Computed values

Co1 Li2 O8 W2 (space group P-1); DFT (PBE); D_calc 6.79 g/cm3; E_compound − E_competing phases 34 meV per atom; cohesive energy of the solid 5.84 eV atom⁻¹
Rb2MgSiSe4 (space group I-42m); r²SCAN+rVV10; calculated VBM–CBM gap 3.31 eV